Simulation summary

According to r²SCAN-D4//ωB97X-D3(BJ), the gas-phase addition Ta((CH3)3CN)(N(CH3)2)3 + SiH4 → TaH(SiH3NC(CH3)3)(N(CH3)2)3 (remark: not checked against measurements) has a molar reaction enthalpy ΔrH at T = 298 K of -18.7 kJ mol⁻¹.
According to B2GP-PLYP-D3(BJ)//ωB97X-D3(BJ), electron-impact dissociative attachment of AsF₂Br gas forming AsFBr and F⁻ (remark: not checked against measurements) has a reaction threshold energy from thermochemistry at 0 K of 1.29 eV.